rearranged amorphous Al2O3 with OH, then modified by adding 0.9 HF per nm², recoil ejection of AlF(OH) from the surface, 16.22 eV center-of-mass recoil of AlF(OH) along the outward normal, with its Al atom 2.05 Å below the highest atom and 2 Al-O bonds to the substrate, cell area 1.11 nm², T = 0 K, one trajectory by r2SCAN molecular dynamics (remark: a learned potential made the glass) => z(7.7 fs) − z(0) for AlF(OH) 0.530 Å, z(15.67 fs) − z(0) for AlF(OH) 1.05 Å, z(24.06 fs) − z(0) for AlF(OH) 1.54 Å, z(32.89 fs) − z(0) for AlF(OH) 2.02 Å, z(43.39 fs) − z(0) for AlF(OH) 2.52 Å, z(55.39 fs) − z(0) for AlF(OH) 3.03 Å